PBEsol run on Ta3Re2 (001) (#139) finished: surface energy = 3.58 J/m²